Computed values

According to r²SCAN+rVV10, Tl2PaU2Se6 (C2/m) has an E_VBM − E_VBM(opposite spin) of 1.49 eV and an absolute difference between majority- and minority-spin CBM energies of 0.41 eV.